Simulation summary

Formula  Symmetry  Case  Theory  Remark  Result
titanous chloride (TiCl3)  -  two-dimensional crystal, +1% uniaxial strain along a shortest lattice vector  DFT-PBEsol  doubtful  CBM depth below vacuum 4.9 eV
NiSrBaSbO6  F-43m, cubic  +2% biaxial strain in the (001) plane  BLYP  doubtful: the average over energy may be far from the value at the Fermi level itself, and can even change the other way  density of states within about 0.2 eV of the Fermi energy 0.232 states/eV per atom
GaNi2BiO6  R3, rhombohedral  -  MACE-MPA-0 (machine-learned potential)  -  K_0 175 GPa
Al2Ru  I4/mmm, tetragonal  +1% uniaxial strain along [001]  SG4  -  strain energy E_s 0.868 meV atom⁻¹; uniaxial stress σ (positive in tension) 2.084 GPa
Ga2Al2Se3S  P3m1  at 4 GPa  DFT (LDA)  -  computed smallest valence-to-conduction band gap at the same k-point 1.496 eV
SnO  Pmn21  -1.5% biaxial strain in the (100) plane  TASK  -  CBM effective mass 0.36 m₀
Ga2Rh2La  P4/nmm, tetragonal  -  DFT-PBEsol  -  density of states within about 0.2 eV of the Fermi energy 0.517 states/eV per atom; Hill-averaged shear modulus G_H 32.22 GPa; Hill-averaged Young's modulus 89.24 GPa; elastic modulus C11 177.6 GPa; elastic modulus C12 93.95 GPa; elastic modulus C13 110.3 GPa
Cu4AgRh3  P2/m, monoclinic  -  PET-OMat-S (machine-learned potential)  without LO-TO splitting  top zone-centre optical mode 260 1/cm
AgRbF6  R-3, rhombohedral  -  r2SCAN+rVV10  -  computed smallest valence-to-conduction band gap at the same k-point 1.898 eV
La2Cu2O5  Pbam  +0.8% biaxial strain in the (100) plane  DFT-PBEsol  -  density of states within about 0.4 eV of the Fermi energy 0.245 states/eV per atom; strain energy E_s 0.898 meV atom⁻¹; average in-plane stress (tensile positive) 1.531 GPa
PdCrS4  P2/m  -  rev-vdW-DF2  -  volume per atom 17 A^3/atom
Ti3SiC  Pm-3m, cubic  -  DFT-PBEsol  -  E_form -0.7 eV/atom
In2ZnNb3  P4/mmm, tetragonal  at 6 GPa  TM  -  computed band gap 0.0 eV
Al4Au3La2Ge  P-4m2, tetragonal  -3% uniaxial strain along [100], other dimensions held  hybrid DFT (HSE06)  -  computed band gap 0.0 eV
Zn6LaSc  P4/mmm  -  PET-OMAD-S (machine-learned potential)  -  E_form -0.2 eV/atom
AlAu2Zr  P63/mmc, hexagonal  -  EAM (force field)  without LO-TO splitting  top zone-centre optical mode 230 1/cm
Ag8V  I4/mmm, tetragonal  spins ferromagnetic  DFT (r2SCAN)  -  computed band gap 0.0 eV
Sb4S3  R-3m  -1.5% biaxial strain in the (0001) plane  r2SCAN+rVV10  -  density of states within about 0.4 eV of the Fermi energy 0.101 states/eV per atom
Ni4PtFe2Mn  P4/mmm, tetragonal  -  WC  -  density of states within about 0.2 eV of the Fermi energy 0.898 states/eV per atom; spin polarization ratio near the Fermi energy -16.68 %; maximum site-projected spin moment 2.978 μB
ZrIn4Te4  P-1, triclinic  +2% uniaxial strain along [001]  DFT-PBEsol  doubtful  d_max from In to its first coordination shell 4.023 angstrom
WCoY2O6  R-3, rhombohedral  -  PET-OMat-S (machine-learned potential)  -  minimum optical phonon frequency ω_min at the Γ point (imaginary modes negative) -90.75 1/cm
PtSn2VS8  P2/m, monoclinic  -2.4% uniaxial strain along [100]  PBEsol+DMFT  -  highest long-lived on-site d-electron moment in the paramagnetic (PM) phase 0.984 μB; largest instantaneous d-shell magnetic moment 1.923 μB; quasiparticle mass enhancement factor m*/m_b 1.994
MgNa2H4  I4/mmm, tetragonal  -  DFT (r2SCAN)  without LO-TO splitting  top zone-centre optical mode 1528 1/cm
C14 Cr2Ti  -  -  DFT-PBEsol  -  density of states within about 0.4 eV of the Fermi energy 0.753 states/eV per atom